DFT results

We ran hybrid DFT (HSE06) on Ru3WTi4 (P4/mmm, no. 123) and found that its formation enthalpy is -0.73 eV atom⁻¹.

We ran DFT (r2SCAN) on GaPt2Ti2Sb (I-42d, no. 122) and found that its formation enthalpy is -0.96 eV atom⁻¹.